First-principles data

BiSrSb2 (space group P4/mmm, No. 123) by r2SCAN+rVV10 → bulk modulus B0 51 GPa